CrMn3Re2 (space group R-3m, rhombohedral) / PBEsol / theoretical energy gap: 0.00 eV
Bi4Cs4HgRb4Zn (space group C2/m, monoclinic), 1.5 GPa / DD-RSH-CAM / theoretical energy gap: 1.53 eV
Ta7Ti (space group P4/mmm, tetragonal), uniaxially strained by -1% along [001] / MS-PBEl / theoretical energy gap: 0.00 eV
C8H7SbTe2 (space group P21, monoclinic), under biaxial strain of -1.5% in the (001) plane, other dimensions fixed / LDA / theoretical energy gap: 0.44 eV
C4Cl4S3 (space group P-1, triclinic), 1.5 GPa / HSE06+D3(BJ) / theoretical energy gap: 2.85 eV
Ca2FeHfO6 (space group Fm-3m, cubic) / PBEsol+SOC / theoretical energy gap: 0.00 eV
Ge4PbS3Te2 (space group I4mm, tetragonal) / LDA (remark: doubtful: the gap is so narrow that the bands may be crossed or inverted) / theoretical energy gap: 0.12 eV
Li12As2BiP (space group Imm2), -2.4% uniaxial strain along [010] / PBEsol / theoretical energy gap: 0.32 eV
Ga4Si2TeSe (space group I-4), at 4 GPa / HSE06 / theoretical energy gap: 1.36 eV
AgI4Li2Na (space group I-42m, tetragonal) / HSEsol / theoretical energy gap: 4.10 eV
Al5Sb3Se3 (space group Pmm2, orthorhombic), [010] axis strained by +2.4%, remaining dimensions unchanged / HSE06 / theoretical energy gap: 1.46 eV
Sr3PbH2 (space group Cmcm), on the lattice of Ca3PbH2 / HSE06 / theoretical energy gap: 0.58 eV
Ca3Cu2Hg2P4 (space group P-3m1) / r2SCAN / theoretical energy gap: 0.37 eV
Nb3Au (space group Pm-3n) / AM05 / theoretical energy gap: 0.00 eV; vs expt.: band gap = 0 eV (A15, a metal, no gap)
Al3As6BGa2 (space group Cm, monoclinic), +2.4% (010) biaxial strain / HSE06 / theoretical energy gap: 1.19 eV
CdMgSn4Y6 (space group P4/mmm, tetragonal) / r2SCAN / theoretical energy gap: 0.00 eV
NV2Zr (space group P4/nmm, tetragonal) / AM05 / theoretical energy gap: 0.00 eV
La2O7Sn2 (space group Fd-3m, cubic), uniaxially strained by +3% along [110] / HSEsol / theoretical energy gap: 4.15 eV; vs expt.: unstrained La2O7Sn2 (cubic, Fd-3m): optical gap = 3.93 eV (hydrothermal powder, 13 nm crystallites, from absorption edge, UV-vis diffuse reflectance)
C2N2S2Se (space group Pnma) / HSE06+D3(BJ) / theoretical energy gap: 3.24 eV
Co4Mo3Sn2 (space group P-3m1, trigonal), +1.12% [1-100]/[0001] shear strain / PBEsol / theoretical energy gap: 0.00 eV
O3W (space group P-421m, tetragonal), [001] axis strained by -2.4%, remaining dimensions unchanged / M06-SX / theoretical energy gap: 3.17 eV; vs expt.: unstrained O3W (monoclinic, P21/c): band gap = 2.8 eV
As4MgO8 (space group P-1, triclinic) / r²SCAN+D3(BJ) / theoretical energy gap: 1.58 eV
Al2BaHf2O8 (space group P-3, trigonal) / GW (G0W0 from PBEsol) / theoretical energy gap: 6.06 eV
ordered PtS0.5Se0.5 (space group P-4m2, tetragonal) / GAM (remark: doubtful: the gap is so narrow that the bands may be crossed or inverted) / theoretical energy gap: 0.11 eV